Formula  System  Theory  Remark  min E_seg vs. substitutional solute in bulk NiAl (E_seg < 0: segregation favored) [eV]
Co_Al at the Σ3 (111)[1-10] STGB in CsCl-type NiAl  one solute per 0.57 nm² of boundary area  RPBE  not checked against measurements  -0.04